Simulation summary

VTiO4 in I41md, no. 109 / HSE06 / magnetic moment: 0.2 Bohr magnetons per atom
GaAlNp in P6/mmm, no. 191, +2.4% isotropic strain within the (0001) plane / PBEsol+SOC / magnetic moment: 1.1 Bohr magnetons per atom
full-Heusler GaCo2Zr / r2SCAN / magnetic moment: 0.3 Bohr magnetons per atom
GaMnInCl6 in P312, no. 149, magnetic moments reversed on every other (0001) plane / r2SCAN / magnetic moment: 0.0 Bohr magnetons per atom
ordered Cs1.5Rb0.5IrClBr5 in Pmm2, no. 25 / BEEF-vdW / magnetic moment: 0.1 Bohr magnetons per atom
MoKCsOF5 in Imm2, no. 44, +2% isotropic strain within the (010) plane / HSE06 / magnetic moment: 0.1 Bohr magnetons per atom
FePt4Zn in P4/mmm / r2SCAN / magnetic moment: 0.7 Bohr magnetons per atom
Al2CoFe4 in R-3m, no. 166, 6 GPa / PBEsol / magnetic moment: 1.0 Bohr magnetons per atom
Hf4CrN4 in I4/m, on the lattice of Hf4TiN4 / BEEF-vdW / magnetic moment: 0.0 Bohr magnetons per atom
PtMnSe3S in Pm, no. 6, FM configuration / r²SCAN+rVV10 / magnetic moment: 0.5 Bohr magnetons per atom
Ni7Mo in Fm-3m, no. 225 / r2SCAN / magnetic moment: 0.3 Bohr magnetons per atom
Co4Fe3Ni in P-4m2, at 3 GPa / LDA (remark: doubtful) / magnetic moment: 0.7 Bohr magnetons per atom
Ni2CoFe in I4/mmm, no. 139, +1.2% isotropic strain within the (001) plane / AM05 / magnetic moment: 1.4 Bohr magnetons per atom
Mn15Co in Cmmm / PBEsol (remark: doubtful) / magnetic moment: 0.0 Bohr magnetons per atom
AlB2-type chromium diboride / OFR2 / magnetic moment: 0.6 Bohr magnetons per atom
uranium nitride chloride (UNCl) in P4/nmm, no. 129, +3% [001] uniaxial strain, lateral dimensions fixed / HISS / magnetic moment: 0.7 Bohr magnetons per atom